Simulation summary

With RPBE, we obtain for a (11-20) slab of trigonal Cd3SSe2 (P-3m1, No. 164) (5.9 Å thin film) a vacuum work function of 4.65 eV.
With BLYP, we obtain for the (010) surface of Si2C (C2221) (7.3 Å film) (remark: doubtful: the cells may differ in a second way, such as a distortion that only some of them made, so their differences needn't come from the stated change) a vacuum work function of 4.23 eV.
Calculations on a (010) slab of orthorhombic nickel germanide (Pnma, No. 62) (6.9 Å thin film) with RPBE yield a vacuum work function of 4.17 eV.
Calculations on a (100) slab of tetragonal BiYO2Te (I4mm, No. 107) (5.8 Å thin film) with LDA (remark: doubtful) yield a vacuum work function of 4.58 eV.